Relaxed structures from a DFT study of these cases:
- an O vacancy with added 2 F near the interface of orthorhombic HfO2(100) on amorphous SiO2
- an O vacancy near the interface of orthorhombic HfO2(100) on amorphous SiO2

They can include metastable forms and reference structures, such as a clean host or a free molecule. Learned potentials proposed many of the starting structures, and made any amorphous part.

A periodic cell (F2Hf50O173Si37), relaxed in HSE06:
262
Lattice="11.2608 0 0 0.0512 11.2991 0 0 0 25.829" pbc="T T T"
O 9.65 7.963 0.016
O 11.165 10.212 0.043
O 6.714 1.076 0.143
O 2.88 6.007 0.135
O 4.956 7.635 0.211
O 9.275 1.897 0.279
O 0.352 6.763 0.312
O 7.25 8.845 0.267
O 4.877 4.144 0.41
O 2.445 10.909 0.384
Hf 2.398 1.825 0.946
Hf 9.082 4.106 0.943
Hf 1.102 4.957 0.954
Hf 3.557 9.288 1.071
Hf 11.255 8.563 1.194
Hf 5.883 2.79 1.343
Hf 4.621 5.87 1.276
Hf 6.809 10.684 1.252
Hf 10.422 0.602 1.428
Hf 8.197 7.372 1.4
O 4.224 1.606 1.786
O 10.871 3.694 1.84
O 8.757 10.706 1.75
O 6.556 6.184 1.875
O 1.863 8.427 1.883
O 0.942 1.084 2.446
O 7.671 3.319 2.41
O 2.014 3.383 2.428
O 5.317 10.053 2.393
O 3.198 5.56 2.631
O 8.856 5.585 2.574
O 4.163 7.866 2.622
O 9.886 7.899 2.553
O 6.464 1.013 2.713
O 10.994 10.185 2.668
O 0.717 6.121 2.932
O 5.294 4.006 3.017
O 7.481 8.634 2.983
O 3.023 10.681 3.019
O 9.768 1.62 3.102
Hf 4.595 0.512 3.592
Hf 0.262 2.831 3.6
Hf 7.035 5.091 3.633
Hf 2.423 7.297 3.597
Hf 9.239 9.655 3.702
Hf 5.635 8.555 3.945
Hf 7.921 1.803 4.006
Hf 3.421 4.055 3.996
Hf 10.267 6.275 4.007
Hf 1.265 10.827 3.969
O 3.493 1.965 4.457
O 10.307 4.22 4.511
O 5.817 6.504 4.476
O 1.245 8.745 4.491
O 8.068 11.052 4.521
O 0.516 1.278 5.012
O 7.279 3.552 5.041
O 9.528 8.072 5.04
O 5.055 10.314 5.01
O 2.746 5.798 5.091
O 1.672 3.532 5.196
O 8.444 5.8 5.208
O 3.911 8.053 5.195
O 10.674 10.334 5.239
O 6.158 1.293 5.297
O 9.134 2.018 5.738
O 4.66 4.243 5.698
O 0.179 6.512 5.709
O 6.918 8.789 5.678
O 2.468 11.046 5.702
Hf 4.564 6.324 6.241
Hf 0.061 8.594 6.244
Hf 2.297 1.79 6.252
Hf 9.077 4.061 6.269
Hf 6.829 10.851 6.257
Hf 10.329 0.625 6.592
Hf 5.838 2.874 6.641
Hf 1.352 5.107 6.631
Hf 8.073 7.392 6.586
Hf 3.65 9.633 6.578
O 10.899 3.941 7.147
O 6.409 6.183 7.108
O 1.913 8.548 7.119
O 4.113 1.744 7.184
O 8.64 10.793 7.15
O 0.84 1.119 7.577
O 3.136 5.641 7.65
O 9.848 7.927 7.613
O 5.39 10.213 7.647
O 7.627 3.413 7.693
O 4.318 7.915 7.739
O 8.757 5.663 7.847
O 10.992 10.164 7.788
O 6.501 1.153 7.93
O 1.981 3.367 7.885
O 0.742 6.23 8.317
O 7.487 8.543 8.329
O 9.752 1.723 8.396
O 5.258 3.962 8.384
O 3.074 10.764 8.357
Hf 2.493 7.406 8.799
Hf 9.173 9.681 8.834
Hf 4.731 0.631 8.918
Hf 0.192 2.872 8.913
Hf 6.964 5.18 8.886
Hf 1.224 10.764 9.118
Hf 10.18 6.395 9.197
Hf 7.915 1.902 9.305
Hf 3.417 4.002 9.303
Hf 5.645 8.688 9.272
O 5.842 6.621 9.739
O 1.163 8.719 9.661
O 10.306 4.343 9.795
O 8.189 11.185 9.935
O 3.524 1.925 9.958
O 0.632 1.219 10.083
O 2.736 5.788 10.194
O 3.819 8.122 10.217
O 9.567 8.128 10.189
O 5.126 10.447 10.273
O 10.629 10.354 10.312
O 7.331 3.692 10.374
O 8.374 5.95 10.466
O 6.173 1.485 10.58
O 1.625 3.506 10.579
O 4.674 4.257 10.942
O 0.071 6.566 11.04
O 9.187 2.188 11.058
O 6.919 8.884 11.072
O 2.201 10.848 11.074
Hf 4.452 6.402 11.274
Hf 11.219 8.628 11.343
Hf 2.155 1.595 11.439
Hf 9.08 4.246 11.46
Hf 6.73 10.947 11.632
Hf 9.962 0.421 11.654
Hf 1.34 5.304 11.932
Hf 5.969 3.106 12.047
Hf 7.934 7.416 12.054
F 1.835 8.341 12.189
O 6.124 6.013 12.425
Hf 3.351 9.832 12.437
O 10.899 4.035 12.521
F 4.466 8.117 12.512
O 0.279 1.474 12.596
O 8.45 11.077 12.574
O 3.223 5.776 12.721
O 9.676 8.177 12.839
O 3.457 0.738 12.915
O 10.943 10.209 12.865
O 6.107 1.295 13.041
O 8.805 5.696 12.997
O 1.95 3.219 13.19
O 7.731 3.565 13.168
O 5.265 10.369 13.163
Si 0.328 2.872 13.38
O 4.526 3.248 13.496
O 1.21 5.992 13.742
Si 4.868 0.561 13.777
O 7.015 7.794 13.807
Si 5.97 6.577 14.026
Si 10.224 9.23 13.973
Si 8.104 4.833 14.195
O 2.593 9.739 14.218
Si 3.185 3.438 14.347
Si 2.823 6.212 14.379
O 4.504 6.695 14.574
O 11.078 2.729 14.845
O 6.749 5.397 14.848
O 0.214 8.662 14.792
O 9.078 9.571 15.059
O 2.953 4.771 15.157
Si 1.759 8.83 15.278
O 4.823 0.703 15.394
O 2.852 2.251 15.409
O 9.132 4.807 15.44
O 2.394 7.393 15.443
O 0.311 0.331 15.945
Si 11.037 1.827 16.174
Si 4.08 1.81 16.358
O 9.464 7.332 16.4
O 9.475 1.684 16.534
O 5.001 3.142 16.528
Si 9.093 8.91 16.557
Si 9.504 5.75 16.723
O 1.646 9.548 16.741
Si 0.422 10.512 17.138
O 0.573 2.678 17.287
O 7.447 3.06 17.319
O 10.904 5.15 17.267
O 7.663 9.093 17.337
O 10.277 9.706 17.343
Si 5.986 3.571 17.733
Si 8.69 2.203 17.837
O 3.635 1.373 17.859
O 8.537 5.519 17.976
Si 11.109 3.82 18.173
O 6.021 5.135 18.157
O 0.615 0.092 18.48
O 8.174 0.921 18.65
O 9.72 3.127 18.687
Si 7.005 8.865 18.823
Si 7.305 5.779 18.947
O 5.529 2.712 19.022
O 5.401 8.988 19.139
O 7.303 7.348 19.241
Si 4.217 1.831 19.326
O 0.743 4.191 19.438
O 1.271 6.82 19.671
O 7.709 9.919 19.819
O 0.637 9.336 19.905
Si 8.41 0.029 19.965
Si 0.286 10.892 19.968
O 4.663 0.514 20.116
O 9.998 11.062 20.256
O 3.287 2.658 20.381
O 7.477 5.045 20.374
Si 1.192 5.377 20.4
O 3.081 8.632 20.438
Si 1.535 8.177 20.514
Si 4.682 8.735 20.589
O 2.667 5.105 20.961
O 1.002 0.41 21.111
O 7.892 0.874 21.211
O 5.102 4.331 21.197
O 5.231 7.405 21.328
Si 3.591 3.89 21.426
Si 4.672 0.152 21.696
Si 6.607 4.607 21.66
O 0.195 5.485 21.674
O 5.069 9.887 21.667
O 0.961 7.957 22.019
O 7.242 3.25 22.237
O 3.253 0.388 22.366
Si 7.208 1.657 22.401
Si 1.686 0.637 22.54
O 5.71 1.07 22.527
O 6.531 5.752 22.808
Si 0.43 6.631 22.798
Si 5.496 6.999 22.872
O 3.392 3.642 23.02
O 1.402 2.117 23.131
O 4.115 6.676 23.63
O 10.342 6.75 23.666
O 6.199 8.202 23.725
O 1.217 10.869 23.652
O 8.068 1.383 23.751
O 1.625 6.274 23.804
Si 2.518 2.826 24.113
Si 2.845 6.958 24.626
O 3.312 1.718 24.953
O 2.688 8.482 25.136
Si 7.906 1.912 25.242
Si 5.884 8.669 25.219
Si 1.143 11.056 25.235
Si 10.151 6.422 25.253
O 1.878 3.561 25.473
O 10.645 4.781 25.508
O 7.422 3.411 25.604
O 5.212 10.091 25.607
O 0.584 1.221 25.755
O 8.607 5.877 25.805

A periodic cell (F2Hf50O173Si37), relaxed in HSE06:
262
Lattice="11.2608 0 0 0.0512 11.2991 0 0 0 25.829" pbc="T T T"
O 9.636 7.972 0.001
O 11.164 10.219 0.025
O 6.705 1.071 0.13
O 2.855 6.008 0.199
O 4.924 7.64 0.227
O 9.27 1.899 0.285
O 0.317 6.752 0.333
O 7.228 8.838 0.256
O 4.873 4.152 0.407
O 2.444 10.918 0.389
Hf 2.397 1.833 0.935
Hf 9.068 4.106 0.933
Hf 1.073 4.943 0.94
Hf 3.541 9.295 1.097
Hf 11.249 8.571 1.177
Hf 6.805 10.682 1.242
Hf 5.878 2.789 1.331
Hf 4.62 5.868 1.293
Hf 10.422 0.603 1.418
Hf 8.193 7.379 1.394
O 8.756 10.7 1.731
O 4.22 1.606 1.772
O 10.854 3.69 1.835
O 6.553 6.189 1.874
O 1.843 8.427 1.9
O 0.942 1.09 2.438
O 7.667 3.321 2.4
O 2.007 3.398 2.413
O 5.319 10.054 2.393
O 9.888 7.9 2.543
O 8.855 5.586 2.564
O 4.145 7.882 2.643
O 6.463 1.017 2.691
O 3.232 5.568 2.677
O 10.992 10.187 2.655
O 0.724 6.105 2.941
O 5.295 3.993 3.015
O 7.48 8.633 2.975
O 3.021 10.675 3.003
O 9.768 1.615 3.098
Hf 4.598 0.515 3.58
Hf 0.261 2.833 3.592
Hf 7.033 5.092 3.626
Hf 2.412 7.289 3.606
Hf 9.236 9.656 3.691
Hf 5.634 8.555 3.948
Hf 7.918 1.805 3.989
Hf 3.419 4.052 4.005
Hf 10.266 6.272 4
Hf 1.262 10.828 3.956
O 3.473 1.96 4.435
O 10.305 4.214 4.511
O 5.812 6.498 4.471
O 1.253 8.748 4.501
O 8.055 11.057 4.488
O 0.507 1.281 5.004
O 7.277 3.554 5.038
O 9.531 8.073 5.029
O 5.041 10.316 4.997
O 2.73 5.801 5.112
O 1.667 3.533 5.199
O 8.44 5.798 5.188
O 3.93 8.042 5.23
O 10.677 10.336 5.222
O 6.143 1.3 5.256
O 9.121 2.015 5.739
O 4.652 4.253 5.698
O 0.161 6.505 5.718
O 6.921 8.794 5.66
O 2.451 11.046 5.686
Hf 2.294 1.789 6.243
Hf 4.56 6.313 6.247
Hf 0.06 8.599 6.245
Hf 6.817 10.863 6.234
Hf 9.071 4.062 6.264
Hf 10.326 0.623 6.572
Hf 5.849 2.87 6.626
Hf 1.349 5.109 6.635
Hf 8.082 7.397 6.56
Hf 3.625 9.639 6.576
O 4.112 1.752 7.138
O 6.401 6.2 7.097
O 1.9 8.515 7.125
O 8.656 10.766 7.077
O 10.886 3.956 7.17
O 0.827 1.144 7.579
O 9.856 7.924 7.612
O 5.389 10.201 7.606
O 7.623 3.421 7.702
O 3.139 5.644 7.665
O 8.744 5.656 7.806
O 4.248 7.939 7.824
O 11.007 10.177 7.784
O 6.475 1.187 7.869
O 1.974 3.387 7.89
O 0.764 6.253 8.337
O 7.497 8.497 8.295
O 3.047 10.805 8.288
O 9.742 1.706 8.412
O 5.261 3.96 8.386
Hf 2.493 7.4 8.835
Hf 9.147 9.74 8.821
Hf 4.716 0.642 8.883
Hf 0.189 2.849 8.924
Hf 6.939 5.184 8.885
Hf 10.152 6.367 9.142
Hf 1.22 10.82 9.116
Hf 5.69 8.654 9.223
Hf 7.905 1.879 9.308
Hf 3.432 4.041 9.277
O 5.669 6.558 9.649
O 1.258 8.794 9.678
O 7.938 11.149 9.657
O 10.293 4.316 9.82
O 3.535 2.005 9.852
O 0.656 1.209 10.118
O 2.735 5.819 10.216
O 9.571 8.131 10.181
O 5.09 10.399 10.186
O 10.536 10.391 10.303
O 7.317 3.69 10.403
O 8.403 5.955 10.394
O 6.103 1.492 10.542
O 3.853 8.155 10.509
O 1.625 3.533 10.568
O 6.902 8.857 10.904
O 4.644 4.287 11.021
O 11.288 6.556 10.992
O 2.549 10.922 10.967
O 9.144 2.127 11.166
Hf 11.284 8.629 11.295
Hf 2.268 1.592 11.435
Hf 4.484 6.372 11.393
Hf 9.042 4.252 11.495
Hf 6.687 10.951 11.497
Hf 1.264 5.234 11.795
Hf 8.218 7.622 11.838
Hf 10.109 0.424 11.882
Hf 5.942 3.087 12.079
O 6.389 6.344 12.141
F 1.862 8.167 12.187
Hf 3.509 9.55 12.156
O 8.437 10.846 12.163
F 0.574 10.294 12.292
O 10.858 3.973 12.502
O 0.52 1.56 12.622
O 2.997 5.885 12.761
O 9.838 8.652 12.793
O 3.612 1.218 12.885
O 8.837 5.9 12.976
O 5.165 10.448 12.993
O 6.212 1.303 13.073
O 4.633 7.763 13.098
O 1.99 3.442 13.24
O 7.54 3.875 13.181
Si 0.414 2.93 13.428
Si 6.101 7.229 13.535
O 7.265 8.295 13.5
O 4.66 3.563 13.599
Si 4.873 0.622 13.712
O 0.792 5.895 13.694
O 10.179 11.203 13.823
O 2.726 9.883 13.957
Si 7.872 5.221 14.125
Si 10.113 9.642 14.136
Si 2.258 6.186 14.25
Si 3.259 3.635 14.357
O 6.518 6.046 14.598
O 0.269 9.024 14.652
O 11.132 2.742 14.885
O 2.445 7.547 15.043
Si 1.845 9.053 15.017
O 2.947 5.016 15.133
O 4.808 0.759 15.336
O 9.001 9.398 15.278
O 2.922 2.46 15.423
O 8.721 5.039 15.484
O 0.481 0.337 16.023
Si 11.073 1.776 16.177
Si 4.138 1.896 16.32
O 9.509 1.6 16.542
O 5.076 3.215 16.538
O 9.679 7.289 16.607
O 1.879 9.56 16.57
Si 9.436 5.718 16.783
Si 9.259 8.844 16.755
O 10.791 4.904 17.099
Si 0.665 10.464 17.136
O 7.503 3.082 17.302
O 0.583 2.569 17.359
O 10.522 9.662 17.385
O 7.869 9.017 17.601
O 3.7 1.413 17.809
Si 8.676 2.124 17.815
Si 6.057 3.594 17.765
Si 11.055 3.714 18.171
O 6.109 5.151 18.226
O 8.624 5.537 18.152
O 1.032 11.197 18.532
O 8.023 0.877 18.598
O 9.698 2.999 18.727
O 5.581 2.713 19.031
Si 7.106 8.834 19.028
Si 7.362 5.765 19.093
O 5.478 8.957 19.204
Si 4.256 1.832 19.293
O 0.659 4.223 19.404
O 7.354 7.316 19.49
O 1.203 6.822 19.678
Si 8.432 0.083 19.941
O 7.751 9.947 20.014
Si 0.345 10.872 19.953
O 10.061 11.227 19.955
O 4.681 0.504 20.084
O 0.487 9.29 20.113
O 3.303 2.655 20.332
O 3.039 8.637 20.327
Si 1.149 5.368 20.388
O 7.507 4.965 20.482
Si 1.51 8.154 20.549
Si 4.634 8.707 20.585
O 2.642 5.083 20.899
O 0.971 0.407 21.138
O 8.053 0.991 21.198
O 5.088 4.331 21.196
Si 3.573 3.882 21.39
O 5.12 7.372 21.358
Si 4.668 0.14 21.664
Si 6.573 4.578 21.737
O 0.195 5.444 21.696
O 4.965 9.859 21.673
O 1.099 7.861 22.09
O 3.267 0.478 22.334
Si 7.254 1.631 22.408
O 7.168 3.229 22.363
Si 1.692 0.653 22.54
O 5.791 0.963 22.477
Si 0.455 6.568 22.835
O 6.473 5.75 22.851
Si 5.428 6.988 22.898
O 3.361 3.64 22.984
O 1.373 2.122 23.137
O 4.065 6.654 23.677
O 10.347 6.748 23.663
O 6.136 8.206 23.724
O 1.266 10.864 23.651
O 8.099 1.337 23.763
O 1.597 6.176 23.89
Si 2.502 2.834 24.099
Si 2.802 6.938 24.677
O 3.307 1.731 24.937
Si 7.908 1.9 25.239
Si 10.132 6.424 25.249
O 2.629 8.465 25.164
Si 5.85 8.669 25.225
Si 1.151 11.058 25.23
O 1.869 3.565 25.461
O 10.624 4.774 25.493
O 7.418 3.401 25.589
O 5.185 10.093 25.615
O 0.584 1.223 25.745
O 8.591 5.881 25.797

A periodic cell (F2Hf50O173Si37, charge -1, net moment 1 μB), relaxed in HSE06:
262
Lattice="11.2608 0 0 0.0512 11.2991 0 0 0 25.829" pbc="T T T"
O 9.646 7.969 0.014
O 11.164 10.216 0.043
O 6.712 1.074 0.142
O 2.87 6.009 0.167
O 4.933 7.637 0.224
O 9.274 1.901 0.277
O 0.34 6.762 0.326
O 7.237 8.843 0.266
O 4.876 4.156 0.414
O 2.446 10.923 0.382
Hf 2.395 1.838 0.945
Hf 9.073 4.112 0.957
Hf 1.089 4.957 0.97
Hf 3.546 9.309 1.115
Hf 11.253 8.569 1.199
Hf 4.619 5.873 1.302
Hf 6.809 10.686 1.261
Hf 10.418 0.611 1.438
Hf 5.877 2.795 1.351
Hf 8.196 7.38 1.41
O 8.757 10.712 1.744
O 4.221 1.606 1.769
O 10.862 3.696 1.846
O 6.554 6.195 1.882
O 1.853 8.426 1.901
O 0.943 1.093 2.444
O 7.667 3.321 2.413
O 2.009 3.396 2.42
O 5.314 10.047 2.389
O 8.854 5.59 2.577
O 4.15 7.875 2.649
O 9.889 7.901 2.559
O 6.456 1.016 2.714
O 3.204 5.565 2.661
O 10.989 10.191 2.669
O 0.718 6.116 2.943
O 5.291 4.011 3.017
O 7.484 8.647 2.977
O 3.017 10.677 2.987
O 9.766 1.626 3.105
Hf 4.588 0.511 3.595
Hf 0.261 2.838 3.616
Hf 7.035 5.095 3.649
Hf 2.418 7.293 3.624
Hf 9.244 9.657 3.721
Hf 7.919 1.807 4.022
Hf 3.421 4.059 4.02
Hf 10.269 6.275 4.027
Hf 5.645 8.55 3.962
Hf 1.261 10.837 3.973
O 3.487 1.975 4.433
O 10.305 4.221 4.522
O 5.817 6.498 4.482
O 1.261 8.756 4.506
O 8.073 11.061 4.513
O 0.508 1.285 5.01
O 7.276 3.558 5.047
O 9.537 8.076 5.049
O 5.055 10.312 4.983
O 2.737 5.803 5.117
O 1.673 3.535 5.208
O 8.442 5.803 5.208
O 3.936 8.035 5.235
O 10.682 10.342 5.246
O 6.161 1.298 5.292
O 4.663 4.261 5.706
O 0.176 6.515 5.722
O 6.94 8.793 5.662
O 2.479 11.06 5.659
O 9.129 2.023 5.753
Hf 2.296 1.791 6.267
Hf 9.069 4.07 6.3
Hf 4.553 6.32 6.28
Hf 0.076 8.605 6.271
Hf 6.821 10.856 6.266
Hf 10.326 0.633 6.618
Hf 8.09 7.399 6.595
Hf 3.636 9.641 6.581
Hf 5.833 2.87 6.657
Hf 1.355 5.114 6.667
O 4.121 1.759 7.134
O 6.393 6.231 7.121
O 1.909 8.525 7.138
O 8.644 10.788 7.148
O 10.89 3.969 7.175
O 0.832 1.149 7.578
O 9.868 7.93 7.635
O 5.389 10.185 7.573
O 7.607 3.431 7.705
O 3.141 5.654 7.688
O 8.738 5.671 7.831
O 4.252 7.949 7.85
O 11.013 10.173 7.8
O 6.477 1.163 7.934
O 1.976 3.399 7.902
O 3.065 10.819 8.231
O 0.765 6.249 8.343
O 7.508 8.531 8.317
O 9.741 1.738 8.426
O 5.241 3.971 8.402
Hf 9.204 9.708 8.847
Hf 4.684 0.643 8.929
Hf 0.197 2.865 8.95
Hf 6.909 5.203 8.915
Hf 2.501 7.408 8.886
Hf 10.175 6.382 9.196
Hf 1.283 10.782 9.166
Hf 7.875 1.925 9.337
Hf 3.418 4.051 9.341
Hf 5.694 8.648 9.261
O 5.643 6.564 9.706
O 1.253 8.741 9.701
O 10.261 4.324 9.829
O 3.521 2.037 9.855
O 8.217 11.217 9.898
O 0.675 1.21 10.1
O 5.282 10.428 10.103
O 9.576 8.153 10.224
O 2.711 5.847 10.278
O 10.656 10.363 10.314
O 7.256 3.707 10.386
O 8.377 5.961 10.4
O 6.147 1.449 10.58
O 1.596 3.546 10.589
O 3.835 8.205 10.591
O 2.666 10.961 10.785
O 6.979 8.891 10.934
O 0.044 6.558 10.994
O 9.076 2.183 11.142
O 4.6 4.314 11.071
Hf 0.063 8.679 11.421
Hf 2.268 1.52 11.492
Hf 8.966 4.248 11.502
Hf 4.42 6.417 11.483
Hf 6.761 10.924 11.562
Hf 9.981 0.424 11.651
Hf 1.225 5.235 11.832
Hf 8.196 7.549 11.848
Hf 5.783 3.009 12.132
O 6.351 6.38 12.168
F 1.774 7.998 12.38
Hf 3.201 9.579 12.375
O 0.268 1.515 12.536
O 4.123 1.649 12.534
O 10.812 3.979 12.485
O 8.509 10.891 12.475
O 2.962 5.808 12.891
O 9.86 8.17 12.892
O 10.984 10.29 12.948
O 5.015 10.529 12.885
O 8.756 5.8 12.98
F 2.343 0.2 13.101
O 6.433 1.22 13.154
O 1.945 3.259 13.218
O 7.428 3.82 13.192
O 4.583 7.739 13.196
Si 0.319 2.871 13.361
O 7.25 8.297 13.535
Si 4.97 0.694 13.611
Si 6.071 7.244 13.579
O 4.661 3.674 13.75
O 0.729 5.802 13.758
Si 10.288 9.276 14.016
Si 7.774 5.149 14.121
O 2.77 9.517 14.31
Si 3.2 3.528 14.363
Si 2.176 6.035 14.38
O 6.481 6.041 14.628
O 11.061 2.673 14.83
O 0.263 8.689 14.869
O 9.148 9.613 15.119
O 4.806 0.735 15.239
O 2.752 4.798 15.234
Si 1.82 8.771 15.32
O 2.884 2.296 15.381
O 2.36 7.251 15.4
O 8.66 4.971 15.467
O 0.384 0.277 15.978
Si 11.062 1.766 16.154
Si 4.126 1.809 16.278
O 9.444 7.351 16.443
O 9.501 1.589 16.537
O 5.035 3.145 16.517
Si 9.136 8.939 16.601
Si 9.362 5.76 16.698
O 1.719 9.455 16.806
O 10.766 5.019 17.031
Si 0.505 10.457 17.167
O 0.573 2.639 17.276
O 7.475 3.053 17.282
O 7.702 9.136 17.388
O 10.344 9.683 17.405
Si 6.02 3.559 17.72
O 3.714 1.336 17.789
Si 8.686 2.153 17.8
Si 11.051 3.805 18.077
O 6.066 5.127 18.142
O 8.599 5.551 18.095
O 0.739 0.032 18.506
O 8.09 0.908 18.622
O 9.709 3.076 18.659
Si 7.014 8.89 18.856
O 5.558 2.707 19.011
Si 7.305 5.79 18.986
O 5.404 9.027 19.155
Si 4.24 1.817 19.27
O 0.654 4.307 19.318
O 7.264 7.362 19.261
O 1.251 6.872 19.67
O 7.72 9.926 19.876
Si 8.388 0.062 19.955
O 0.55 9.345 20.033
Si 0.286 10.916 19.979
O 4.67 0.517 20.101
O 9.996 11.171 20.167
O 3.283 2.652 20.302
O 7.448 5.067 20.417
Si 1.149 5.408 20.351
O 3.057 8.686 20.411
Si 1.522 8.202 20.551
Si 4.659 8.765 20.591
O 2.625 5.076 20.878
O 0.967 0.448 21.131
O 7.895 0.919 21.204
O 5.067 4.335 21.173
O 5.181 7.426 21.336
Si 3.554 3.875 21.37
Si 4.655 0.176 21.687
Si 6.556 4.617 21.681
O 0.188 5.489 21.656
O 5.035 9.907 21.68
O 1.022 7.923 22.068
O 3.234 0.441 22.339
O 7.198 3.268 22.265
Si 7.197 1.673 22.407
O 5.704 1.075 22.521
Si 1.667 0.661 22.552
O 6.464 5.761 22.823
Si 0.439 6.6 22.816
Si 5.445 7.019 22.884
O 3.346 3.636 22.965
O 1.361 2.133 23.144
O 4.067 6.695 23.638
O 10.342 6.738 23.667
O 6.16 8.215 23.732
O 1.225 10.875 23.655
O 8.061 1.394 23.751
O 1.61 6.222 23.842
Si 2.496 2.844 24.105
Si 2.812 6.959 24.661
O 3.301 1.738 24.934
Si 7.902 1.916 25.248
O 2.643 8.482 25.16
Si 5.86 8.674 25.236
Si 1.142 11.061 25.242
Si 10.144 6.423 25.262
O 1.871 3.577 25.468
O 10.635 4.781 25.514
O 7.417 3.414 25.607
O 5.193 10.097 25.618
O 0.58 1.228 25.754
O 8.599 5.882 25.809
